1. GeSiO4 in C2: DFT-PBE volume 16 Å³ per atom
2. In6Se7 in P21/m: PET-OMAD-S (machine-learned potential) lowest optical phonon at the zone centre (negative if imaginary) 20.60 cm⁻¹
3. HfSeTe, sheet: PW91 (remark: doubtful) electron affinity 5.3 eV
4. ordered GaSe0.5S0.5, two-dimensional structure: PBE+D3 lowest optical phonon at the zone centre (negative if imaginary) 68.82 cm⁻¹
5. SnGe2Si3N8 in C2/m, under uniaxial strain of +1.2% in the [100] direction: PET-OMat-S (machine-learned potential) volume 10 Å³ per atom
6. MnCoPtNi in Pmmm: vdW-DF2 density of states within about 0.2 eV of the Fermi level 1.072 states/eV per atom, mean Fermi velocity 2.953 10⁵ m/s, spin polarisation near the Fermi level -51.55 %, largest spin moment on one atom 3.628 μB
7. Cd3ZnS2Se2 in R3m, biaxially strained by +3% in the (11-20) plane: DFT-PBEsol lattice constant a 4.182 Å, lattice constant c 42.10 Å, density 5.030 g/cm³, mean distance to the nearest neighbour 2.512 Å, shortest distance from Se to its first shell of neighbours 2.622 Å, longest distance from Se to its first shell of neighbours 2.667 Å
8. WZ aluminum arsenide, (10-10)-plane biaxial strain: -3%, cell clamped out of plane: DFT-PBEsol mean distance to the nearest neighbour 2.409 Å, shortest distance from As to its first shell of neighbours 2.409 Å, longest distance from As to its first shell of neighbours 2.420 Å
9. SeS2 (selenium disulfide) in C2, biaxially strained by +1% in the (010) plane: PBE+D3(BJ) lattice constant a 7.205 Å, lattice constant b 4.234 Å, lattice constant c 9.405 Å, density 3.313 g/cm³, mean distance to the nearest neighbour 2.147 Å, shortest distance from Se to its first shell of neighbours 2.278 Å
10. NaLaHfZrO6 in F-43m: LAK (remark: doubtful: it includes the strain energy of another functional's geometry) formation energy -3.5 eV per atom
11. GeSi7C7Sn in P3m1, under uniaxial strain of +1% in the [0001] direction: DFT (LDA) theoretical band gap 0.0 eV
12. SnSi3C2Ge2 in Cm, biaxially strained by +0.5% in the (010) plane: GFN1-xTB (tight binding) density of states within about 0.2 eV of the Fermi level 0.253 states/eV per atom, energy relative to the unstrained cell 0.721 meV/atom, mean in-plane stress, positive in tension 1.040 GPa